DFT results

1. AgGaTe2(110)/PbSe(110): r2SCAN+rVV10 with HSE06 band edges (remark: this method missed its lab check) barrier height for holes going from the film to the substrate 0.00 eV, barrier height for electrons going from the substrate to the film 0.91 eV
2. Fe4Zn (I4/m): r2SCAN with spin–orbit coupling orbital moment per Fe atom (M ∥ c) 0.047 Bohr magnetons, orbital moment per Zn atom (M ∥ c) -0.003 Bohr magnetons, orbital magnetic moment of iron with spins along the a axis 0.050 Bohr magnetons, orbital magnetic moment of zinc with spins along the a axis -0.003 Bohr magnetons
3. YSc3O6 (P21/m), Co on Sc's site, site 2e at 0.17 0.25 0.59, in the growth that favours it most: r2SCAN with HSE06 band edges defect formation enthalpy with the Fermi energy at midgap 0.73 eV
4. As2TeSe2 (C2/m), substitutional fluorine on the selenium site, lattice site 4i, frac. coords [0.14, 0, 0.97]: HSE06 hybrid DFT (remark: further charges may be stable) (−1/+1) level relative to the valence band maximum 0.91 eV, (−1/+1) level's depth below the conduction band minimum 0.08 eV